Calculated properties

Q: What does DFT (r2SCAN) give for GaSbO4 (space group I41md)?
A: The ρ$_{calc}$ is 6.58 g/cm³, the decomposition energy ΔE$_d$ (compound minus competing phases) is -102 meV atom⁻¹ and the E$_{coh}$ is 4.59 eV per atom.
Experiment gives GaSbO4 (rutile, P42/mnm) a density of 6.54 g/cm³.

Task: estimate the r2SCAN+U result for NaNi$_2$O$_3$ (space group #10) (remark: the magnetic order is undecided).
Answer: maximum on-site magnetic moment 1.67 μ_B, magnetic polarization J 0.00 T, abs((N_↑ − N_↓)/(N_↑ + N_↓)) at E$_F$ 0.0 % and magnetic energy difference ΔE = E$_{other}$ − E$_{FM}$ (lowest-energy other order) -44 meV per magnetic atom